[ωB97M-V/SMD//B3LYP-D4] TS2, oxidation of Si-Ge by H2SO5 in water, cluster SiH2(OH)-GeH3 (model of SiGe), 3 further explicit waters, etchant at 1 mol/L, its parts already together, multistep oxidation; at this point: Si-O forms, Ge-O forms, Si-Ge breaks, O-O breaks and H transfer: Si–Ge(leaving group) Wiberg bond index = 0.72, IAO charge on the central Si atom = 0.96 e, partial charge on the leaving germanium from intrinsic atomic orbital analysis = 0.24 e, Wiberg bond index of the forming Si–O bond = 0.06
[ωB97M-V/SMD//B3LYP-D4] the first transition state in the aqueous cleavage of the Si-Ge bond of Si(OH)2-Ge on an edge of a ten-atom cage cut from silicon and capped with H, as on a (100) face, with Si elsewhere (a cluster model of SiGe) by OH⁻, 3 further explicit waters, etchant at 1 mol/L, associative path; at this point: Si-O forms: Si–Ge(leaving group) Wiberg bond index = 0.82, IAO charge on the central Si atom = 1.18 e, partial charge on the leaving germanium from intrinsic atomic orbital analysis = -0.18 e, Wiberg bond index of the forming Si–O bond = 0.19